## F interstitial at the coincidence-site-lattice interface between RuAl(110) and O-terminated α-SiO2(0001) (quartz), solute coverage 1 atom per 1.26 nm², 10:6 coincidence cell, 0° rotation, SiO2 strained 1.1% and -1%
DFT-r2SCAN results
remark: not checked against measurements; an idealized interface, with no sites tried inside the SiO2; the partner has distorted; may not be fully relaxed; the host has moments that may be an artifact; the interface was relaxed in a higher electronic state; the conductor would break within itself first; the fracture surfaces are metastable; the bare oxygen-rich face may have a lower form
E_seg,FS (interstitial site in bulk RuAl, solute on the RuAl fracture surface, negative if favourable): -6.20 eV